r2SCAN+rVV10 with HSE06 band edges predicts that a vertical antimonene/In2Se3-oct heterostructure of monolayers (remark: unreliable, as it has next to no gap; this method failed a lab check: barrier for holes) has a valence band offset of In2Se3-oct with respect to antimonene of -1.43 eV.

r2SCAN+rVV10 with HSE06 band edges gives LaN(100) deposited on CdZnTe2(100) [zincblende (110)] a valence band offset of LaN with respect to CdZnTe2 of 0.101 eV and a conduction band offset of LaN with respect to CdZnTe2 of -0.787 eV.

r2SCAN+rVV10 with HSE06 band edges gives BeSe(110) deposited on Ba3MgNb2O9(11-20) a valence band offset of BeSe with respect to Ba3MgNb2O9 of 2.18 eV and a conduction band offset of BeSe with respect to Ba3MgNb2O9 of 1.26 eV.

r2SCAN+rVV10 gives HfTe2(0001) on top of hexagonal ZnS(0001)A a d_min (film–substrate) of 3.42 Å and a dipole potential step across the interface of 0.0182 eV.

HSE06 + spin-orbit coupling gives In0.75Ga0.25As/In0.125Ga0.875As on In0.875Al0.125P(110) a conduction band offset of In0.125Ga0.875As with respect to In0.75Ga0.25As of 0.0909 eV, a valence band offset of In0.75Ga0.25As with respect to In0.125Ga0.875As of 0.0889 eV, a computed bandgap of In0.75Ga0.25As of 0.490 eV and a computed bandgap of In0.125Ga0.875As of 0.670 eV.

r2SCAN+rVV10 gives Ta(110) on HfO2(210) (polar orthorhombic hafnia structure) an interfacial separation of 1.38 Å.

r2SCAN+rVV10 with HSE06 band edges predicts that Bi2MgO6(110) deposited on Ge(110) has a valence band offset of Bi2MgO6 with respect to Ge of -1.77 eV and a conduction band offset of Bi2MgO6 with respect to Ge of -1.37 eV.

r2SCAN+rVV10 gives SnF4(001) on top of BaZnOS(010) an ideal work of separation of 0.558 J m⁻², a d_min (film–substrate) of 2.83 Å and a dipole potential step across the interface of 1.29 eV.

r2SCAN+rVV10 predicts that NbSe2(0001) on top of In2Ge2O7(110) has a d_min (film–substrate) of 2.79 Å and a dipole potential step across the interface of -0.459 eV.

r2SCAN+rVV10 with HSE06 band edges predicts that hexagonal MoTe2(0001) deposited on Pb3O4(110) has a valence band offset of MoTe2 with respect to Pb3O4 of 0.617 eV and a conduction band offset of MoTe2 with respect to Pb3O4 of 0.0833 eV.

r2SCAN+rVV10 predicts that ZnTe(110) on top of Ba2CaWO6(112) has an ideal work of separation of 0.774 J m⁻², a d_min (film–substrate) of 1.90 Å and a dipole potential step across the interface of 0.891 eV.

r2SCAN+rVV10 gives Pnma SrCaSn(001) on Pbcn CaNb2O6(110) an ideal work of separation of 1.73 J m⁻², a d_min (film–substrate) of 2.21 Å and a dipole potential step across the interface of -1.43 eV.